[r²SCAN on r²SCAN+rVV10 geometries] a free-standing (10-10) film of 6 cation layers cut from wurtzite (P63mc) AlN, 3×2 cell, bare, doped with 1 Ga for Al per 92 Å² cell, dopants in the second cation layer (remark: the same calculation in r2SCAN+rVV10 missed its lab check): Ga segregation energy relative to the film center, negative when favorable = -0.039 eV per Ga
[r²SCAN on r²SCAN+rVV10 geometries] slab model of the orthorhombic Pca21 Hf₀.₅Zr₀.₅O₂ (001) surface (free-standing, 6 cation layers), c polar axis, Hf and Zr ordered in alternate planes, 1×2 lateral cell, 2 pairs of OH⁻ (positive face) and H⁺ (negative face), 2 Ga at Hf sites plus 1 O vacancy per 53 Å² cell, dopants in the surface cation layer of the positive face (remark: the same calculation in r2SCAN+rVV10 missed its lab check; the doped film is only metastable with the dopants in the middle; includes a lasting rearrangement of the host with the dopants in the middle; includes a rearrangement of a face with the dopants in the middle): Ga segregation energy relative to the film center, negative when favorable = -0.603 eV per Ga